Computed values

## 4H-silicon carbide (P6₃mc, #186), Si-site Sc next to Si-site vanadium, 4H polytype, charge -1, spin 1/2, on the quasi-cubic site of Si and the quasi-cubic site of Si, about C1 symmetry, nucleus: V with 4 C at 1.88 to 2.00 Å, part of the defect and with the most spin
DD-PBE0 on HSE06 geometries results
remark: transition-metal guests' couplings missed their lab check; the orbital term is left out, and may be large
isotropic hyperfine constant a_iso of vanadium-51: -63.5 MHz
b(⁵¹V) (A_∥ = a + 2b): -88.5 MHz